DFT results

* SrO$_2$ in Cmcm, (100)-oriented surface, 12.9 Å film: HSE06 hybrid DFT average distance from each atom to its closest neighbor 1.806 Å, vertical distance between the film's topmost and bottommost nuclei 11.56 Å, shortest nearest-neighbor distance 1.472 Å
* ordered ZrHf$_2$Se$_{0.5}$S$_{0.5}$ in Amm2: mBEEF mean atomic volume 19.1 Å³/atom
* TiCo$_5$ in Cmmm: DFT (PBEsol) magnetic moment per atom 0.89 μ_B/atom
* Au$_5$Cu$_4$, (001) thin film, about 7 Å thick: SOGGA work function Φ 4.72 eV